Task: estimate the r²SCAN with HSE06 band edges result for Bi on Ti's site in rhombohedral BaTiO3 [R3m] (with the pure elements as reservoirs) (remark: not checked against measurements).
Answer: defect formation energy at mid-gap 7.78 eV and favoured charge state with the Fermi energy at the middle of the band gap 1 e

Q: What does r²SCAN+rVV10 give for the reaction HF(g) → HF(surface, split or whole) on rearranged form of bare monoclinic ZrO2(001), after adsorbing 11.2 HF per nm² (1.07 nm² cell) (remark: not checked against measurements; a rebuilt layer, which a real surface needn't reach)?
A: The avg. reaction energy, zero to current coverage is -1.79 eV and the ΔE_r averaged over the coverage interval starting at 8.4 nm⁻² and ending at this coverage is -1.39 eV.

Task: estimate the HISS result for H_i in a-In-Si-Zn-O (In:Si:Zn = 3:1:2) (E_F at CBM, ½H₂ as reference state, 145-atom structure no. 1) (remark: a learned potential made the glass; not checked against measurements).
Answer: formation energy at the most stable site in charge state +1 -0.82 eV and formation energy at the most stable site in charge state -1 (hydride only at charge -1) 0.51 eV

Q: What does harmonic transition-state theory on rev-vdW-DF2 give for CH₃CH₂I(a) → CH₃CHI(a) + H(a) on Ru(0001) precovered with 1.3 1,5-COD/nm² (1.59 nm² cell, cod: 1,5-cyclooctadiene) (remark: this method missed its lab check on clean surfaces' barriers; a lower path, on which other bonds change too, may exist; any barrier to entering the layer is left out; may be too fast, as any rise to the separated fragments isn't counted; a reactant or product has no intact minimum; further bonds break past the saddle)?
A: The log10(reaction probability per collision from the gas) at 300 °C, site blocking by the layer ignored is -0.1.